We ran RPBE on the (001) surface of magnesium copper arsenide (MgCuAs) in P4/nmm, no. 129 (slab thickness = 6.3 Å) (remark: doubtful: it includes the strain energy of another functional's geometry) and found that its surface energy is 0.47 J/m2.

We ran GGA-PBEsol on the (0001) surface of hcp Ag in P63/mmc (9.5 Å film) and found that its surface energy is 1.03 J/m2. As measured, Ag (Fm-3m) has a mean surface energy of 1.1 J/m².

We ran GGA-PBE on the (112̄0) surface of WNbCN in P3m1, no. 156 (slab thickness = 7.4 Å) and found that its surface energy is 3.18 J/m2.

When the (010) surface of NiPdGeSi in Pmn2₁, no. 31 (slab thickness = 5.5 Å) is calculated with PET-OMat-S (machine-learned potential), the surface energy is 1.15 J/m2.

We ran r²SCAN on the (100) surface of niobium oxide (NbO₂) in C2/m, no. 12 (slab thickness = 6.1 Å) and found that its surface energy is 1.48 J/m2.

We ran GGA-PBE on the (100) surface of Ag-In compound AgIn in C2/m, no. 12 (slab thickness = 14.4 Å) and found that its surface energy is 0.43 J/m2.

We ran GGA-PBEsol on the (110) surface of Ti-Pd-Zn compound TiPdZn₂ in P4/mmm, no. 123 (slab thickness = 4.2 Å) and found that its surface energy is 1.56 J/m2.

We ran PET-OMAD-S (machine-learned potential) on the (010) surface of Cd2Zn2Se3Te in Cm (10.5 Å film) and found that its surface energy is 0.24 J/m2.

When the (001) surface of bcc Fe in Im3̄m, no. 229 (slab thickness = 14.2 Å) is calculated with EAM (force field), the surface energy is 1.79 J/m2. In the lab, Fe (Im-3m) shows a mean surface energy of 1.95 J/m².

When the (0001) surface of trigonal Te in P3₁21, no. 152 (slab thickness = 4.0 Å) is calculated with GGA-PBEsol, the surface energy is 0.62 J/m2.

When the (112̄0) surface of Co-Ag-Al compound CoAgAl in P3m1, no. 156 (slab thickness = 5.6 Å) is calculated with r²SCAN (remark: doubtful: it includes the strain energy of another functional's geometry), the surface energy is 1.25 J/m2.

When the (112̄0) surface of LiSbO₃ in R3̄, no. 148 (slab thickness = 5.2 Å) is calculated with GGA-PBEsol, the surface energy is 1.00 J/m2.

We ran GGA-PBEsol on the (112̄0) surface of copper indium oxide (CuInO₂) in P3m1, no. 156 (slab thickness = 5.2 Å) and found that its surface energy is 0.86 J/m2.

When the (001) surface of rutile VO2 in P42/mnm (5.6 Å film) is calculated with PET-OMat-S (machine-learned potential), the surface energy is 1.23 J/m2.

When the (100) surface of vanadium niobium oxide (VNbO₄) in I4̄m2, no. 119 (slab thickness = 3.9 Å) is calculated with GGA-PBEsol, the surface energy is 0.64 J/m2.

When the (111) surface of antifluorite PbMg₂ (slab thickness = 4.0 Å) is calculated with r²SCAN (remark: doubtful: it includes the strain energy of another functional's geometry), the surface energy is 0.53 J/m2.

When the (001) surface of CrB-type MoB (slab thickness = 10.7 Å) is calculated with MACE-MPA-0 (machine-learned potential), the surface energy is 3.36 J/m2.

We ran WC on the (010) surface of strontium arsenide (Sr₃As₄) in Fdd2, no. 43 (slab thickness = 4.4 Å) (remark: doubtful: it includes the strain energy of another functional's geometry) and found that its surface energy is 0.54 J/m2.

When the (110) surface of GeSiO4 in C2221 (10.0 Å film) is calculated with SevenNet-l3i5 (machine-learned potential), the surface energy is 1.02 J/m2.

When the (100) surface of rutile GeO₂ (slab thickness = 8.9 Å) is calculated with GGA-PBE, the surface energy is 0.80 J/m2.

When the (010) surface of brannerite-type V₂CdO₆ in C2/m, no. 12 (slab thickness = 3.5 Å) is calculated with PET-OMat-S (machine-learned potential), the surface energy is 0.46 J/m2.

When the (101̄0) surface of Co-Ni compound CoNi in R3̄m, no. 166 (slab thickness = 5.6 Å) is calculated with EAM (force field), the surface energy is 2.13 J/m2.

We ran GGA-PBE on the (112̄0) surface of indium gallium aluminum antimonide (In₂Ga₂AlSb₅) in R3m, no. 160 (slab thickness = 6.8 Å) and found that its surface energy is 0.41 J/m2.

When the (0001) surface of hcp In in P63/mmc (15.8 Å film) is calculated with PET-OMat-S (machine-learned potential), the surface energy is 0.25 J/m2. Experiment gives In (I4/mmm) a mean surface energy of 0.63 J/m² (generally measured just below melting point).

We ran PET-MAD-S 1.6 (machine-learned potential) on the (0001) surface of Li3Bi in P63/mmc (8.5 Å film) and found that its surface energy is 0.39 J/m2.

We ran MS2 on the (112̄0) surface of W-Mo compound W₆Mo in R3̄, no. 148 (slab thickness = 11.9 Å) (remark: doubtful: it includes the strain energy of another functional's geometry) and found that its surface energy is 4.02 J/m2.

When the (112̄0) surface of wurtzite CdTe in P6₃mc, no. 186 (slab thickness = 9.3 Å) is calculated with GGA-PBE, the surface energy is 0.17 J/m2.

We ran GGA-PBEsol on the (001) surface of Cs₃HF₂ in Immm, no. 71 (slab thickness = 19.2 Å) and found that its surface energy is 0.27 J/m2.

We ran r²SCAN on the (100) surface of magnesium zinc oxide (Mg₃Zn₂O₅) in C2/m, no. 12 (slab thickness = 4.3 Å) and found that its surface energy is 2.83 J/m2.

We ran EAM (force field) on the (11-20) surface of AgAl in P-6m2 (7.4 Å film) and found that its surface energy is 1.12 J/m2.

We ran SevenNet-l3i5 (machine-learned potential) on the (112̄0) surface of gallium aluminum arsenide (Ga₂AlAs₃) in P3m1, no. 156 (slab thickness = 4.1 Å) and found that its surface energy is 0.50 J/m2.

When the (001) surface of Mn-Fe-Co-Ni compound MnFe₂CoNi₂ in P2/m, no. 10 (slab thickness = 12.2 Å) is calculated with WC (remark: doubtful: it includes the strain energy of another functional's geometry), the surface energy is 2.40 J/m2.